First-principles data

amorphous SiO2 surface bearing 4.1 OH groups per nm², reaction [C4H7O2]* + Mo(CO)6 → [C4H7O2]Mo(CO)5* + CO at a full inhibitor layer of butanoic acid (bound by nPrCOOH + OH* → C4H7O2* + H2O; 3.4 per nm²), surface cell area 1.45 nm², p = 10 Pa by transition-state theory on HSE06-D3(BJ)//r²SCAN+rVV10 (remark: not checked against measurements; an unconfirmed saddle; one patch of a glass that a learned potential made; the slab has a lower form; with estimated vibrations) → Arrhenius activation energy of the reaction from the adsorbed state (250 °C) 1.02 eV, log10 of the rate constant of the reaction from the adsorbed state in s⁻¹ (250 °C) 2.9, log10 of the reverse rate constant in s⁻¹ (250 °C) 10.5, log10 of the reaction probability per collision (250 °C) -9.0